Calculated properties

crystal	symmetry	system	theory	remark	result	expt.
Fe$_{6}$NiPt	P4/mmm, #123	biaxial ε$_{∥}$ = -2%, (001) plane	PBEsol	-	electronic DOS in a window of about ±0.2 eV centered on the Fermi energy 1.024 states/eV per atom; spin polarization ratio near the Fermi energy -52.91 %; maximum site-projected spin moment 2.636 μ_B	-
Fe$_{2}$NiPt	P3m1, #156	-	PBEsol	doubtful	electronic DOS in a window of about ±0.2 eV centered on the Fermi energy 1.016 states/eV per atom; mean carrier speed at the Fermi energy 2.853 10⁵ m/s; spin polarization ratio near the Fermi energy -63.70 %; maximum site-projected spin moment 2.706 μ_B	-
SnWSe4	P2/m	at 2 GPa	rev-vdW-DF2	-	electronic DOS in a window of about ±0.2 eV centered on the Fermi energy 0.394 states/eV per atom	-
HfSnS4	C2/m	-	LDA	-	electronic DOS in a window of about ±0.2 eV centered on the Fermi energy 0.118 states/eV per atom	-
HfSi$_{2}$Ti	Pmc2$_{1}$, #26	-	revTPSS	-	electronic DOS in a window of about ±0.2 eV centered on the Fermi energy 0.262 states/eV per atom	-
GaMn$_{3}$N	Pm$\bar{3}$m, #221	-	LDA	-	electronic DOS in a window of about ±0.2 eV centered on the Fermi energy 0.708 states/eV per atom; spin polarization ratio near the Fermi energy -11.78 %; maximum site-projected spin moment 0.868 μ_B	ordered moment = 2.34 μB (cubic, for Mn, 4.2 K)
Cu2Ag5In3	Pm	at 3 GPa	PBE+D3	-	electronic DOS in a window of about ±0.2 eV centered on the Fermi energy 0.319 states/eV per atom	-
AsInPSb	Pmm2, #25	biaxial ε$_{∥}$ = +1.5%, (010) plane	PW91	-	electronic DOS in a window of about ±0.2 eV centered on the Fermi energy 0.260 states/eV per atom	-
Ru$_{3}$Si$_{2}$	P$\bar{6}$m2, #187	-	LDA	-	electronic DOS in a window of about ±0.2 eV centered on the Fermi energy 1.023 states/eV per atom	-
TaWN2	P-6m2	-1.5% biaxial strain in the (10-10) plane	PBE	-	electronic DOS in a window of about ±0.2 eV centered on the Fermi energy 0.404 states/eV per atom; mean carrier speed at the Fermi energy 5.642 10⁵ m/s	-
HfMoNi	Imma, #74	biaxial ε$_{∥}$ = -1%, (001) plane	PBEsol	-	electronic DOS in a window of about ±0.2 eV centered on the Fermi energy 1.030 states/eV per atom; ΔE vs. the undeformed cell 2.686 meV/atom; mean in-plane stress σ$_{∥}$ (positive = tensile) -2.958 GPa	-
Ag$_{2}$CdPb	Fm$\bar{3}$m, #225	-	LDA	-	electronic DOS in a window of about ±0.2 eV centered on the Fermi energy 0.317 states/eV per atom; mean carrier speed at the Fermi energy 11.77 10⁵ m/s	-
Ge$_{4}$SiSn$_{3}$	Amm2, #38	-0.8% axial strain in the [001] direction	PBE+SOC	-	electronic DOS in a window of about ±0.2 eV centered on the Fermi energy 0.088 states/eV per atom	-
AgCuNiSn	F$\bar{4}$3m, #216	-	PBEsol	-	electronic DOS in a window of about ±0.2 eV centered on the Fermi energy 0.391 states/eV per atom; mean carrier speed at the Fermi energy 8.457 10⁵ m/s	-
NbSSe	-	sheet, fixed MoSSe cell	PBEsol	-	electronic DOS in a window of about ±0.2 eV centered on the Fermi energy 0.933 states/eV per atom	-
TiTe2	-	sheet	PW91	-	electronic DOS in a window of about ±0.2 eV centered on the Fermi energy 0.475 states/eV per atom	-
CHfNTi	I$\bar{4}$m2, #119	-	r²SCAN	-	electronic DOS in a window of about ±0.2 eV centered on the Fermi energy 0.288 states/eV per atom	-
TiSi2TaC4	P3m1	-	PBE	-	electronic DOS in a window of about ±0.2 eV centered on the Fermi energy 0.279 states/eV per atom	-
C$_{2}$SiSn$_{3}$	Cm, #8	-	r²SCAN	-	electronic DOS in a window of about ±0.2 eV centered on the Fermi energy 0.344 states/eV per atom	-
CoW$_{7}$	C2/m, #12	fixed W$_{7}$Mo cell	r²SCAN+rVV10	-	electronic DOS in a window of about ±0.2 eV centered on the Fermi energy 0.465 states/eV per atom; spin polarization ratio near the Fermi energy -6.09 %; maximum site-projected spin moment 1.941 μ_B	-
Ag$_{2}$Cu$_{3}$InSn$_{2}$	Pm, #6	strained +1.5% in shear between [001] and [010]	WC	-	electronic DOS in a window of about ±0.2 eV centered on the Fermi energy 0.330 states/eV per atom	-
Cu2NCl	C2	-	PBE	-	electronic DOS in a window of about ±0.2 eV centered on the Fermi energy 0.415 states/eV per atom; mean carrier speed at the Fermi energy 3.694 10⁵ m/s	-
W3Nb2	I4/mmm	on the lattice of W3Mo2	PBEsol	-	electronic DOS in a window of about ±0.2 eV centered on the Fermi energy 0.501 states/eV per atom; free-carrier plasma energy averaged over all directions 7.745 eV; bare in-plane plasma frequency ω$_{p}$,ab 7.941 eV; Drude plasma energy ħω_p along the c axis 7.338 eV; ρ$_{0λ}$ averaged over transport directions 7.443 10⁻¹⁶ Ω m²; product of resistivity and electron mean free path in the ab plane 7.021 10⁻¹⁶ Ω m²	-
YPb3	Pm-3m	-	PBE	-	electronic DOS in a window of about ±0.2 eV centered on the Fermi energy 0.589 states/eV per atom	-